DFT-r2SCAN predicts that L11 PdPt has a bulk resistivity × MFP, basal plane of 4.278 10⁻¹⁶ Ω m² and a c-axis resistivity–mean free path product of 5.026 10⁻¹⁶ Ω m².
DFT-r2SCAN gives Au2Ag4Y4CaSr [#44] a N(E) within ~0.4 eV of E_F of 0.636 states/eV per atom, a highest phonon frequency at q = 0 for the cell used in the calculation of 171.8 cm-1 and a mixing energy relative to CaY2Ag2Au and SrY2Ag2Au in the I4mm structure of 3.821 meV/atom.